DFT results

At the r2SCAN level, Sn-119 Moessbauer spectrometry of K3 O6 Pa1 Sn2 (P-3m1) shows an isomer shift against CaSnO3 or SnO2 (Sn) of 2.16 mm/s, a quadrupole splitting (Sn) of 2.05 mm/s, a field gradient Vzz (Sn) of -24.7 ×10²¹ V/m² and a field gradient's asymmetry (Sn) of 0.00.

According to r2SCAN, the 119Sn Mössbauer spectrum of RaSrHfSnO6 (F-43m) has an isomer shift against CaSnO3 or SnO2 (Sn) of 0.03 mm/s and a quadrupole splitting (Sn) of 0.00 mm/s.

At the r2SCAN level, Sn-119 Moessbauer spectrometry of Ba3 Pd3 Sn2 (Pnma) shows an isomer shift against CaSnO3 or SnO2 (Sn) of 1.84 mm/s, a quadrupole splitting (Sn) of 0.73 mm/s, a field gradient Vzz (Sn) of -8.16 ×10²¹ V/m² and a field gradient's asymmetry (Sn) of 0.69.

At the r2SCAN level, Sn-119 Moessbauer spectrometry of Ge2 La3 Rh1 Sn3 (P-62m) shows an isomer shift against CaSnO3 or SnO2 (Sn) of 2.08 mm/s, a quadrupole splitting (Sn) of 1.25 mm/s, a field gradient Vzz (Sn) of -14.7 ×10²¹ V/m² and a field gradient's asymmetry (Sn) of 0.37.

At the r2SCAN level, Sn-119 Moessbauer spectrometry of Ag1 Rh2 Sn2 (P4/mbm) shows an isomer shift against CaSnO3 or SnO2 (Sn) of 1.48 mm/s, a quadrupole splitting (Sn) of 1.20 mm/s, a field gradient Vzz (Sn) of -14.2 ×10²¹ V/m² and a field gradient's asymmetry (Sn) of 0.34.

According to r2SCAN, Sn-119 Moessbauer spectrometry of Pt1 Sn1 V6 (Pm-3) has an isomer shift against CaSnO3 or SnO2 (Sn) of 1.49 mm/s, a quadrupole splitting (Sn) of -0.08 mm/s, a field gradient Vzz (Sn) of 0.98 ×10²¹ V/m² and a field gradient's asymmetry (Sn) of 0.00.

At the r2SCAN level, Sn-119 Moessbauer spectrometry of Hf6 Sb2 Sn1 (P-62m) shows an isomer shift against CaSnO3 or SnO2 (Sn) of 1.66 mm/s, a quadrupole splitting (Sn) of 1.04 mm/s, a field gradient Vzz (Sn) of -12.6 ×10²¹ V/m² and a field gradient's asymmetry (Sn) of 0.00.

According to r2SCAN, Sn-119 Moessbauer spectrometry of Ag2 Ba1 Sn2 Sr2 (R-3m) has an isomer shift against CaSnO3 or SnO2 (Sn) of 1.84 mm/s, a quadrupole splitting (Sn) of -0.01 mm/s, a field gradient Vzz (Sn) of 0.129 ×10²¹ V/m² and a field gradient's asymmetry (Sn) of 0.00.

At the r²SCAN+rVV10 level, Sn-119 Moessbauer spectrometry of ordered Cs<sub>2</sub>Sn<sub>0.5</sub>Si<sub>0.5</sub>Se<sub>3</sub> (Cm) shows an isomer shift against CaSnO3 or SnO2 (Sn) of 1.49 mm/s, a quadrupole splitting (Sn) of 1.13 mm/s, a field gradient Vzz (Sn) of -12.3 ×10²¹ V/m² and a field gradient's asymmetry (Sn) of 0.83.

At the r2SCAN level, Sn-119 Moessbauer spectrometry of K2 O4 Sn1 Ti1 (Pmmn) shows an isomer shift against CaSnO3 or SnO2 (Sn) of 2.69 mm/s, a quadrupole splitting (Sn) of 2.32 mm/s, a field gradient Vzz (Sn) of -27.2 ×10²¹ V/m² and a field gradient's asymmetry (Sn) of 0.41.

According to r2SCAN, Sn-119 Moessbauer spectrometry of Au1 Cr1 S3 Sn1 (Cmcm) has an isomer shift against CaSnO3 or SnO2 (Sn) of 2.81 mm/s, a quadrupole splitting (Sn) of 1.20 mm/s, a field gradient Vzz (Sn) of -13.7 ×10²¹ V/m² and a field gradient's asymmetry (Sn) of 0.57.

At the r2SCAN level, Sn-119 Moessbauer spectrometry of Cr1 O6 Sn1 Y1 (Cc) shows an isomer shift against CaSnO3 or SnO2 (Sn) of 0.20 mm/s, a quadrupole splitting (Sn) of 0.82 mm/s, a field gradient Vzz (Sn) of -9.46 ×10²¹ V/m² and a field gradient's asymmetry (Sn) of 0.54.

At the r2SCAN level, Sn-119 Moessbauer spectrometry of Ca3 In4 Sn1 (Cmcm) shows an isomer shift against CaSnO3 or SnO2 (Sn) of 1.96 mm/s, a quadrupole splitting (Sn) of 1.35 mm/s, a field gradient Vzz (Sn) of -15.7 ×10²¹ V/m² and a field gradient's asymmetry (Sn) of 0.48.

According to r²SCAN+rVV10, Sn-119 Moessbauer spectrometry of Ba1 Rb2 Sb2 Sn1 (Pmc2<sub>1</sub>) has an isomer shift against CaSnO3 or SnO2 (Sn) of 2.47 mm/s, a quadrupole splitting (Sn) of 1.21 mm/s, a field gradient Vzz (Sn) of -14.4 ×10²¹ V/m² and a field gradient's asymmetry (Sn) of 0.26.

According to r2SCAN, the 119Sn Mössbauer spectrum of Ba2Pt4Zn3Sn (P-4m2) has an isomer shift against CaSnO3 or SnO2 (Sn) of 1.86 mm/s, a quadrupole splitting (Sn) of 0.53 mm/s, a field gradient Vzz (Sn) of -6.37 ×10²¹ V/m² and a field gradient's asymmetry (Sn) of 0.00.

According to r²SCAN+rVV10, Sn-119 Moessbauer spectrometry of As2 P1 Sn4 (I-42m) has an isomer shift against CaSnO3 or SnO2 (Sn) of 2.56 mm/s, a quadrupole splitting (Sn) of 0.36 mm/s, a field gradient Vzz (Sn) of -4.21 ×10²¹ V/m² and a field gradient's asymmetry (Sn) of 0.35.

According to r²SCAN+rVV10, Sn-119 Moessbauer spectrometry of Bi1 In4 Se8 Sn1 (R3m) has an isomer shift against CaSnO3 or SnO2 (Sn) of 3.69 mm/s, a quadrupole splitting (Sn) of 0.12 mm/s, a field gradient Vzz (Sn) of -1.47 ×10²¹ V/m² and a field gradient's asymmetry (Sn) of 0.00.

According to r²SCAN+rVV10, Sn-119 Moessbauer spectrometry of Li1 Se2 Sn1 Tl1 (C2/m) has an isomer shift against CaSnO3 or SnO2 (Sn) of 3.02 mm/s, a quadrupole splitting (Sn) of 1.04 mm/s, a field gradient Vzz (Sn) of -12.5 ×10²¹ V/m² and a field gradient's asymmetry (Sn) of 0.13.

At the r²SCAN+rVV10 level, Sn-119 Moessbauer spectrometry of Bi1 Cs1 Sn1 Te3 (P2<sub>1</sub>/m) shows an isomer shift against CaSnO3 or SnO2 (Sn) of 2.83 mm/s, a quadrupole splitting (Sn) of 0.85 mm/s, a field gradient Vzz (Sn) of -10.2 ×10²¹ V/m² and a field gradient's asymmetry (Sn) of 0.15.

According to r²SCAN+rVV10, Sn-119 Moessbauer spectrometry of Cl4 F2 K2 Sn1 (C2/m) has an isomer shift against CaSnO3 or SnO2 (Sn) of 0.36 mm/s, a quadrupole splitting (Sn) of 0.29 mm/s, a field gradient Vzz (Sn) of -3.53 ×10²¹ V/m² and a field gradient's asymmetry (Sn) of 0.16.

At the r2SCAN level, Sn-119 Moessbauer spectrometry of Ca2 Sn1 Zn3 (Fmmm) shows an isomer shift against CaSnO3 or SnO2 (Sn) of 1.87 mm/s, a quadrupole splitting (Sn) of -0.52 mm/s, a field gradient Vzz (Sn) of 6.21 ×10²¹ V/m² and a field gradient's asymmetry (Sn) of 0.07.

According to r2SCAN, Sn-119 Moessbauer spectrometry of Ru5 Sn1 Ta4 (P4/mmm) has an isomer shift against CaSnO3 or SnO2 (Sn) of 1.31 mm/s, a quadrupole splitting (Sn) of 0.56 mm/s, a field gradient Vzz (Sn) of -6.75 ×10²¹ V/m² and a field gradient's asymmetry (Sn) of 0.00.

According to r2SCAN, Sn-119 Moessbauer spectrometry of Ag1 La1 Sn1 (P-6m2) has an isomer shift against CaSnO3 or SnO2 (Sn) of 1.82 mm/s, a quadrupole splitting (Sn) of -0.63 mm/s, a field gradient Vzz (Sn) of 7.66 ×10²¹ V/m² and a field gradient's asymmetry (Sn) of 0.00.

At the r²SCAN+rVV10 level, Sn-119 Moessbauer spectrometry of Ba5 Sn2 Te2 (Cmce) shows an isomer shift against CaSnO3 or SnO2 (Sn) of 1.91 mm/s, a quadrupole splitting (Sn) of -1.74 mm/s, a field gradient Vzz (Sn) of 20.9 ×10²¹ V/m² and a field gradient's asymmetry (Sn) of 0.13.

At the r2SCAN level, the 119Sn Mössbauer spectrum of VGaSn (Pnma) shows an isomer shift against CaSnO3 or SnO2 (Sn) of 2.10 mm/s, a quadrupole splitting (Sn) of 1.98 mm/s and a field gradient Vzz (Sn) of -23.1 ×10²¹ V/m².

At the r2SCAN level, the 119Sn Mössbauer spectrum of Rh3SnTe5 (P2/m) shows an isomer shift against CaSnO3 or SnO2 (Sn) of 2.15 mm/s, a quadrupole splitting (Sn) of -1.54 mm/s, a field gradient Vzz (Sn) of 18.6 ×10²¹ V/m² and a field gradient's asymmetry (Sn) of 0.04.

According to r2SCAN, the 119Sn Mössbauer spectrum of Ca3MgSn (Cmcm) has an isomer shift against CaSnO3 or SnO2 (Sn) of 1.80 mm/s, a quadrupole splitting (Sn) of 0.68 mm/s, a field gradient Vzz (Sn) of -7.95 ×10²¹ V/m² and a field gradient's asymmetry (Sn) of 0.43.

According to r2SCAN, the 119Sn Mössbauer spectrum of La2Rh4SnSb3 (P-4m2) has an isomer shift against CaSnO3 or SnO2 (Sn) of 1.67 mm/s, a quadrupole splitting (Sn) of 1.11 mm/s, a field gradient Vzz (Sn) of -13.4 ×10²¹ V/m² and a field gradient's asymmetry (Sn) of 0.00.

According to r2SCAN, Sn-119 Moessbauer spectrometry of In4 Mg2 Sn1 Zr1 (I4/mmm) has an isomer shift against CaSnO3 or SnO2 (Sn) of 2.86 mm/s, a quadrupole splitting (Sn) of -0.18 mm/s, a field gradient Vzz (Sn) of 2.19 ×10²¹ V/m² and a field gradient's asymmetry (Sn) of 0.00.

According to r²SCAN+rVV10, Sn-119 Moessbauer spectrometry of Au1 Sc1 Se3 Sn1 (Pnma) has an isomer shift against CaSnO3 or SnO2 (Sn) of 2.99 mm/s, a quadrupole splitting (Sn) of -1.20 mm/s, a field gradient Vzz (Sn) of 13.2 ×10²¹ V/m² and a field gradient's asymmetry (Sn) of 0.77.

According to r2SCAN, the 119Sn Mössbauer spectrum of Ir6Zn5Sn (Immm) has an isomer shift against CaSnO3 or SnO2 (Sn) of 1.02 mm/s, a quadrupole splitting (Sn) of -0.04 mm/s, a field gradient Vzz (Sn) of 0.49 ×10²¹ V/m² and a field gradient's asymmetry (Sn) of 0.33.

At the r²SCAN+rVV10 level, the 119Sn Mössbauer spectrum of CuSn(NH3)2(OH)6 (P-1) shows an isomer shift against CaSnO3 or SnO2 (Sn) of 0.11 mm/s, a quadrupole splitting (Sn) of -0.49 mm/s, a field gradient Vzz (Sn) of 5.74 ×10²¹ V/m² and a field gradient's asymmetry (Sn) of 0.34.